When SrSbAs in #8 is calculated with r2SCAN+rVV10, the sunlight absorbed by an opaque piece is 60 %, the daylight through a 10 nm film is 32 %, the width of hyperbolic range is 0.00 eV and the mean interband ε2 from 800 to 2500 nm is 10.
We ran r2SCAN+U on Ba2Mo3O10 in C2/m and found that its elastic constant (C44) is 57.4 GPa, its elastic constant (C55) is 54.0 GPa, its elastic constant (C66) is 65.8 GPa, its elastic constant (C15) is 7.3 GPa, its elastic constant (C25) is 1.3 GPa and its elastic constant (C35) is 8.8 GPa.
We ran r2SCAN+U+rVV10 on NaTlMnI6 in P312 and found that its energy of formation is -0.66 eV/atom.
When Ni4Zn3Sb2O12 in #15 is calculated with r2SCAN+U, the mean Bader charge (Zn) is 1.34 e, the mean Bader charge (Ni) is 1.32 e, the mean Bader charge (Sb) is 3.00 e and the mean Bader charge (O) is -1.27 e.
When AuPtSrBa in #156 is calculated with r²SCAN, the plasma frequency is 4.20 eV, the rms Fermi velocity is 7.19 ×10⁵ m/s, the resistivity times mean free path is 21.5 ×10⁻¹⁶ Ω m², the lowest plasma frequency is 2.66 eV, the highest plasma frequency is 6.23 eV and the resistivity times mean free path along best axis is 11.0 ×10⁻¹⁶ Ω m².
We ran r2SCAN+rVV10 on OsLiCsCl6 in #149 and found that its site moments (Os) is 1.20 μB and its site moments (Cl) is 0.05 μB.
We ran r²SCAN on ZrCaAs2 in #160 and found that its field gradient Vzz (Ca) is -2.07 ×10²¹ V/m², its field gradient's asymmetry (Ca) is 0.00, its quadrupole coupling size (Ca) is 2.04 MHz, its highest NQR line (Ca) is 0.437 MHz, its field gradient Vzz (Zr) is -2.90 ×10²¹ V/m² and its field gradient's asymmetry (Zr) is 0.00.
We ran r²SCAN on Li2PdPtH6 in R-3 and found that its states at the Fermi level per eV per atom of its element (Pd 4d) is 0.29, its states at the Fermi level per eV per atom of its element (Pt 5d) is 0.14 and its states at the Fermi level per eV per atom of its element (H 1s) is 0.074.
We ran r²SCAN on In6Pd3Ba2 in #189 and found that its reflectance (450 nm) is 46 %, its reflectance (550 nm) is 69 %, its reflectance (633 nm) is 65 % and its reflectance (650 nm) is 66 %.
We ran r²SCAN on the 193Ir Mössbauer spectrum of YTiIrO6 in C2/c and found that its isomer shift against Ir metal (Ir) is -0.11 mm/s.
We ran r²SCAN on AuPtZr in #63 and found that its shear modulus is 68.5 GPa, its Young's modulus is 182 GPa, its Poisson ratio is 0.33, its density is 14.8 g/cm³, its hydrostatic bulk modulus is 181 GPa and its universal anisotropy index is 0.88.
When cubic Laves phase Al2Tm is calculated with r²SCAN, the mean Bader basin volume (Tm) is 17.3 Å³ and the mean Bader basin volume (Al) is 20.5 Å³.
When Ga2IrRhBa in #129 is calculated with r²SCAN, the wavelength (dip in reflectance) is 610 nm and the reflectance (dip in reflectance) is 53 %.
We ran r²SCAN on ScIr2Si2 in I4/mmm and found that its reflectance (450 nm) is 45 %, its reflectance (550 nm) is 46 %, its reflectance (633 nm) is 51 % and its reflectance (650 nm) is 51 %.
When HfSe in #109 is calculated with r²SCAN, the bulk over shear modulus is 1.68, the longitudinal sound speed is 4.73 km/s, the transverse sound speed is 2.72 km/s, the mean sound speed is 3.02 km/s, the Debye temperature is 335 K and the minimum lattice thermal conductivity is 0.79 W/(m K).
We ran r²SCAN on Ti4CuZn5 in P4/mmm and found that its theoretical band gap is 0.00 eV.
When Zn4Pb2Ba4B14O31 in #1 is calculated with r²SCAN, the elastic constant (C45) is 2.0 GPa, the elastic constant (C46) is 4.1 GPa and the elastic constant (C56) is -3.5 GPa.
We ran r²SCAN on BaNi6B4 in P-3m1 and found that its mean Bader charge (Ba) is 1.28 e, its mean Bader charge (Ni) is 0.01 e and its mean Bader charge (B) is -0.33 e.
We ran r²SCAN on BaMg3In2 in C2/m and found that its mean Bader basin volume (Ba) is 32.0 Å³, its mean Bader basin volume (Mg) is 11.5 Å³ and its mean Bader basin volume (In) is 54.0 Å³.
We ran r²SCAN on Pd6Ag5Au in Cmmm and found that its electrons per atom (filled shells, Pd 4d) is 9.5, its band centre from the Fermi level (filled shells, Pd 4d) is -1.99 eV, its electrons per atom (filled shells, Ag 4d) is 9.8, its band centre from the Fermi level (filled shells, Ag 4d) is -4.29 eV, its electrons per atom (filled shells, Au 5d) is 9.7 and its band centre from the Fermi level (filled shells, Au 5d) is -4.04 eV.
We ran r²SCAN on Li2CrUSe4 in P2/m and found that its states at Fermi level with spin-orbit coupling is 0.29 per eV per atom.
We ran r2SCAN+U+rVV10 on NaFe2I2Br6 in P-1 and found that its hole mass (along a) is 1.6 m_e.
We ran r2SCAN+rVV10 on InTe3 in #63 and found that its states at the Fermi level per eV per atom of its element (In 5s) is 0.11, its states at the Fermi level per eV per atom of its element (In 5p) is 0.080, its states at the Fermi level per eV per atom of its element (Te 5s) is 0.021 and its states at the Fermi level per eV per atom of its element (Te 5p) is 0.36.
When SrGeMoO5 in #15 is calculated with r2SCAN+U, the field gradient Vzz (Sr) is 9.72 ×10²¹ V/m², the field gradient's asymmetry (Sr) is 0.03, the quadrupole coupling size (Sr) is 71.7 MHz, the highest NQR line (Sr) is 11.9 MHz, the field gradient Vzz (Ge) is 1.98 ×10²¹ V/m² and the field gradient's asymmetry (Ge) is 0.08.